Calculated properties

## otherwise H-covered Si(111), reaction Cl* + H* → HCl(g) (recombinative desorption) at two neighbouring top atoms (Si-Cl and Ge-H), 1.15 nm² cell
rev-vdW-DF2//r2SCAN+rVV10 results
remark: r2SCAN+rVV10 missed its lab check on barriers; a state with two lone dangling bonds may have a lower, spin-polarized form; the saddle may be that of another motion
activation energy: 2.39 eV
reverse barrier from the adsorbed products: 0.04 eV
overall activation energy, largest rise from any state to a later one, with desorption included: 2.86 eV

## wurtzite GaN with 50% Y on the cation sublattice, no applied stress, one SQS realization with cell contents Ga24Y24N48
LDA results
remark: not checked against measurements
clamped static relative permittivity perpendicular to the c axis: 13.26
εzz (static, z ∥ c) at constant strain: 18.20

## hydroxylated α-Al2O3 (0001) facet with bridge-bonded OH at a surface concentration of 15.3/nm², Si atom (bonded to 2 H and 2 I, and to O of the surface) of intact adsorbed SiH2I2, adsorbed at an areal density of 0.73/nm²
r2SCAN ΔSCF on r2SCAN+rVV10 geometries results
remark: its lab check passed, but had no case like this
EB(Si 2p3/2) (adsorbate-free surface E_vac = 0, calibrated to one experimental line): 105.90 eV

## interfacial Si dangling bond (O₂Si back-bonds) at the Si(110)/SiO2 interface, 1.4 Å into the amorphous SiO2 from interface 1, total charge +1, reaction: Si-H → bare Si + H in a nearby bond
r2SCAN + harmonic transition-state theory results
remark: one path at one site in one model; only H's modes are counted; no tunnelling; the same calculation in HSE06 missed its lab check
reverse-rate isotope ratio, H over D, at T = 125 °C: 2.1
reverse-rate isotope ratio, H over D, at T = 400 °C: 1.7

## gaseous GeH2(iPr), name: dihydrido(isopropyl)germanium
binary-encounter-Bethe (BEB) theory on Hartree-Fock orbitals with an ωB97M-V threshold results
remark: not checked against measurements
Maxwellian electron-impact ionization rate coefficient at Te = 2 eV: 5.3e-16 m³/s
Maxwellian electron-impact ionization rate coefficient at Te = 3 eV: 3.4e-15 m³/s
Maxwellian electron-impact ionization rate coefficient at Te = 5 eV: 1.9e-14 m³/s
Maxwellian electron-impact ionization rate coefficient at Te = 10 eV: 9.3e-14 m³/s

## aqueous cleavage of the Si-N bond of Si(SiH3)(NH2)2-NHSiH3 (a cluster model of silicon-rich nitride) by H3PO4, 3 additional explicit water molecules, 1 M etchant, associative mechanism
r2SCAN-D4/SMD//B3LYP-D4 results
remark: this method missed its lab check; no saddle was found, so a constrained structure stands in for it
G(TS1) − G(separated reactants) for Si–O bond formation with H transfer at 25 °C: 14.3 kJ mol⁻¹
TS4 Gibbs energy ΔG referenced to the separate reactants at 25 °C (Si–N bond rupture): -30.3 kJ mol⁻¹

## amorphous indium gallium zinc oxide with an atomic ratio of In:Ga:Zn = 1:1:4, O atom (bonded to 1 In and 3 Zn at 1.92 to 2.19 Å) (the higher in coupling of 2 such), defect-free quenched configuration #3
r2SCAN with semicore states results
remark: such values missed their lab check; a learned potential made the glass
NQCC C_Q for ¹⁷O: 3.56 MHz

## polar orthorhombic ZrO2 (space group Pca2₁), coherent with the (001) plane of the polar phase at 0% biaxial strain, in its own most stable orientation
r2SCAN+rVV10 results
Q_Bader(Zr), mean: 2.69 e
Q_Bader(O), mean: -1.35 e

## the gas-phase dissociation W(SiMe3)F5⁻ → WF5 + SiMe3⁻
ωB97M-V//ωB97X-D3(BJ) results
remark: not checked against measurements
energy of dissociation at 0 K: 3.77 eV

## the aqueous oxidation of the Si-Si bond of SiH2(OH)-SiH2BH3⁻ (a cluster model of boron-doped silicon) by HO2⁻, 3 further explicit waters, etchant at 1 mol/L, multistep oxidation
ωB97M-V/C-PCM//B3LYP-D4 results
remark: this method missed its lab check; continuum solvation is poor at so high a charge
free energy of activation ΔG_act (25 °C, max. rise from reactants or any prior minimum): 49.8 kJ mol⁻¹
log10 of the per-bond transition state theory rate in s⁻¹ at 25 °C in 1 M etchant: 4.1

## an intermediate of the gas-phase oxidative addition Rh(EtCp) + SiH4 → RhH(EtCp)(SiH3), triplet, with both the old and the new bonds
ωB97X-D3(BJ) results
ΔS with respect to the free reactants at 298 K and 1 bar: -142.1 J/(mol K)
Hirshfeld charge of the first reactant fragment: 0.17 e
spin density summed over the first reactant's atoms: 1.87

## isolated Na⁰–Sc⁰ atom pair, energetically lowest electronic state obtained
scalar-relativistic r2SCAN results
HOMO energy at 0.9 Å: -3.80 eV
HOMO energy at 1 Å: -3.16 eV
HOMO energy at 1.1 Å: -2.73 eV
HOMO energy at 1.2 Å: -2.49 eV
HOMO energy at 1.3 Å: -2.29 eV
HOMO energy at 1.4 Å: -2.57 eV

## 4H-silicon carbide, Ta interstitial defect (Ta_i), μ_tot(q = +3) = 0 μB, μ_tot(q = +2) = 1 μB
DD-r2SCAN results
remark: such values missed their lab check
luminescence band width at 0 K for capture of an electron by the defect with charge +3: 0.35 eV
emission FWHM at 0 K for hole capture in charge state +2: 0.33 eV

## Ta2O5 (amorphous), one H2O molecule, site of lowest insertion energy in one supercell, nearest atom of the unperturbed glass 2.19 Å from its center, tightest contact H–O 2.04 Å
PBE0-D3(BJ) on r2SCAN+rVV10 geometries results
remark: not checked against measurements; a learned potential made the glass; for the intact gas, which may also react with the glass
gas insertion energy E_ins (w.r.t. the free gas, negative for binding): -0.66 eV

## PtSi (platinum silicide) (#62), C interstitial defect (C_i)
RPBE results
remark: not checked against measurements; the crystal distorts easily, so it may depend on the cell; a host atom left its site as it relaxed; may depend on the cell's size
formation energy relative to the most stable C site in the extreme Pt-rich limit, where a native defect has zero formation energy: 1.19 eV
formation energy relative to the most stable C site in the extreme Si-rich limit, where a native defect has zero formation energy: 1.76 eV
ΔEf relative to the most stable C site (midpoint chemical potentials): 1.48 eV

## a-Ga2O3, Ga atom (neighbours O at 1.85, 1.85 and 1.86 Å; H at 1.57 Å; nearest metal Ga at 3.06 Å; 1.57 Å from the defect) at an O vacancy holding one H (charge +1; as H on metal; the missing O was bonded to 4 Ga; nearest metals Ga at 1.8 Å, Ga at 2.1 Å, Ga at 2.2 Å, Ga at 2.3 Å and Ga at 3.4 Å)
HSE06 ΔSCF on r2SCAN geometries results
remark: not checked against measurements; a learned potential made the glass; without the cell's charged background, about 0.2 eV higher per unit of positive charge
Ga 2p XPS binding energy shift vs. the mean over Ga atoms in the defect-free film: -0.01 eV

## bare (110) face of NiAl, reaction aniline → NHPh* + H* (by N-H scission), 0.92 nm² supercell, gas pressure 10 Pa
transition-state theory on rev-vdW-DF2//r2SCAN+rVV10 results
remark: this method missed its lab check on sticking probabilities; assumes that the H is carried off
log10 of the net rate per site in s⁻¹ at 150 °C, ignoring competing reactions: 0.4
log10 of the net rate per site in s⁻¹ at 250 °C, ignoring competing reactions: 0.2
log10 of the net rate per site in s⁻¹ at 350 °C, ignoring competing reactions: 0.2
log10 of the net rate per site in s⁻¹ at 450 °C, ignoring competing reactions: 0.2

## reaction SiH2* → SiH* + H* on Si-terminated ZrSi2(021) (axes c < a < b)
RPBE//rev-vdW-DF2 results
remark: not checked against measurements
reaction energy for separately adsorbed reactants and products: -0.48 eV

## SiO2(101) (α-cristobalite, single SiOH: 4.9 nm⁻²), C atom (in C4H9AlO; bonded to 2 H and Al) of the adsorbed product of the step O-AlMe(OiPr)* + H → O-Al(OiPr)(CH2)* + H2 (earlier: AlMe2(OiPr) monomer binds at O-H and loses Me as CH4), adsorbed at an areal density of 0.61/nm²
HSE06 ΔSCF on r2SCAN+rVV10 geometries results
remark: not checked against measurements; the product may have lower forms; about the mean of a spin-split line
ΔBE(C 1s) vs. C bonded to 3 H and Al in AlMe2(OiPr)(g): 0.49 eV

## SiCl(CH3)3(a) → Si(CH3)3(a) + Cl(a) on the Ni(111) facet
r2SCAN+rVV10//rev-vdW-DF2 results
remark: not checked against measurements
reaction energy for separately adsorbed reactants and products: -0.90 eV

## aqueous [WO3(H2SiO4)(H2O)]²⁻, octahedral, singlet, ligand bound by 2 O, protonated at O ×2; ligand, in any protonation state: silicate
B3LYP-D4/C-PCM with 12 explicit outer waters results
average W–O(ligand) bond length: 2.178 Å
average W=O bond length: 1.776 Å
average W–OH₂ bond length: 2.439 Å
hydrogen-bond number NHB (donor: solute, acceptor: outer waters): 2
number of hydrogen bonds accepted from outer-sphere water molecules: 10

## SiN* on Ru(0001)
RPBE//rev-vdW-DF2 results
remark: the same calculation in rev-vdW-DF2 missed its lab check
E_f [NH3(g)/SiH4(g)/H2(g) reference]: -0.27 eV

## amorphous In-Zn oxide (In:Zn = 1:1), O atom (bonded to 3 In; 2.79 Å from the defect) at interstitial H (charge -1; as H on metal; nearest metals In at 1.8 Å, In at 2.0 Å, In at 2.9 Å, In at 2.9 Å and In at 3.0 Å)
r2SCAN results
remark: not checked against measurements; a learned potential made the glass; usually not the lowest form at this charge; without the cell's charged background, about 0.2 eV higher per unit of positive charge; with the core hole its sign may differ
initial-state contribution to the O 1s binding energy shift from the average over O atoms in the defect-free film: -0.60 eV
initial-state oxygen 1s core-electron binding energy minus that of the same atom without the defect: -0.17 eV

## an isolated pair of neutral Ar and Y atoms, lowest electronic state found, head-on collision, by centre-of-mass energy
scalar-relativistic PBE0 results
remark: not checked against measurements
r_min(E = 1000 eV): 0.546 Å
r_min(E = 3000 eV): 0.3732 Å